According to transition-state theory on ωB97M-V//r²SCAN+rVV10, tricarbonyl(trimethylenemethane)ruthenium adsorbed on a full inhibitor layer of 2,2,6,6-tetramethyl-3,5-heptanedione (enol) (bound by Hthd + OH* → C11H19O2* + H2O; 1.4 per nm²) on a-SiO₂ with a surface OH coverage of 4.1 per nm² (A = 1.45 nm² per cell) (remark: not checked against measurements; one patch of a glass that a learned potential made; the reference layer relaxed to a lower form; the slab has a lower form; with estimated vibrations) has a log10 of the rate constant of molecular desorption in s⁻¹ (150 °C) of 11.8 and a log10 of the rate constant of molecular desorption in s⁻¹ (250 °C) of 12.9.